Compound	Symmetry	Functional	ΔHf [eV/atom]
cubic WSi15C16	I-43m, #217	DFT (r2SCAN)	-0.16